Simulation summary

With r2SCAN+SOC, we obtain for a (001) slab of Cu1 Mo5 Nb6 [Immm, No. 71] (20.2 Å slab) an average DOS within approximately ±0.2 eV of the Fermi level of 0.783 states/eV per atom.
Calculations on a (110) slab of Cu2 Mo1 Ti3 [P4/mmm, No. 123] (4.4 Å slab) with LDA yield an average DOS within approximately ±0.2 eV of the Fermi level of 1.097 states/eV per atom.
With BEEF-vdW, we obtain for a (110) slab of Co4 Fe1 [I4/m, No. 87] (13.2 Å slab) an average DOS within approximately ±0.2 eV of the Fermi level of 1.107 states/eV per atom, a spin polarisation in the vicinity of the Fermi level of -74.87 % and a maximum atom-resolved spin moment of 2.649 Bohr magnetons.
Calculations on a (001) slab of Co4 P2 Zr1 [P4_2/mnm, No. 136] (8.7 Å slab) with r²SCAN yield an average DOS within approximately ±0.2 eV of the Fermi level of 0.628 states/eV per atom, a spin polarisation in the vicinity of the Fermi level of -34.09 % and a maximum atom-resolved spin moment of 1.611 Bohr magnetons.
Calculations on the (101) surface of V3Mo2Ru [P4/mmm] (11.4 Å film) with HSE06 yield an average DOS within approximately ±0.2 eV of the Fermi level of 0.529 states/eV per atom.
Calculations on a (11-20) slab of La1 P2 Y1 [R-3m, No. 166] (10.2 Å slab) with r2SCAN+SOC yield an average DOS within approximately ±0.2 eV of the Fermi level of 0.242 states/eV per atom.
Calculations on the (100) surface of ZrMoN [P4/nmm] (6.4 Å film) with LDA yield an average DOS within approximately ±0.2 eV of the Fermi level of 0.907 states/eV per atom.
With LDA, we obtain for the (010) surface of YNbN2 [Pnma] (4.9 Å film) an average DOS within approximately ±0.2 eV of the Fermi level of 0.616 states/eV per atom.
With mBEEF, we obtain for a slab model of the (001) surface of Ba4 In1 O1 (approximately 9 Å thick, indexed in the unit cell of the ordered structure) an average DOS within approximately ±0.2 eV of the Fermi level of 1.080 states/eV per atom.
Calculations on a (110) slab of O4 Ti1 W1 [I4_1md, No. 109] (4.7 Å slab) with r²SCAN yield an average DOS within approximately ±0.2 eV of the Fermi level of 0.421 states/eV per atom.
Calculations on a (001) slab of Au1 Ca6 Pt5 [Immm, No. 71] (22.0 Å slab) with r²SCAN yield an average DOS within approximately ±0.2 eV of the Fermi level of 0.184 states/eV per atom.
Calculations on a (0001) slab of Ir3 Ti1 [P6_3/mmc, No. 194] (8.8 Å slab) with PBEsol yield an average DOS within approximately ±0.2 eV of the Fermi level of 1.254 states/eV per atom.
Calculations on N5 Nb2 Ti1 Zr2 [I4mm, No. 107] with HSE12s (remark: doubtful) yield an average DOS within approximately ±0.2 eV of the Fermi level of 0.349 states/eV per atom.
With r²SCAN, we obtain for a (100) slab of Ag5 Cu4 [Fmm2, No. 42] (7.8 Å slab) (remark: doubtful) an average DOS within approximately ±0.2 eV of the Fermi level of 0.327 states/eV per atom.
Calculations on a (110) slab of Cr4 V1 W3 [P4/mmm, No. 123] (10.5 Å slab) with HSEsol yield an average DOS within approximately ±0.2 eV of the Fermi level of 0.565 states/eV per atom.
Calculations on a slab model of the (10-10) surface of Au1 Ca6 Sb2 (~14 Å thick, indexed on the ordered crystal's axes, outermost Ca replaced by Ba) with r2SCAN-L yield an average DOS within approximately ±0.2 eV of the Fermi level of 0.547 states/eV per atom.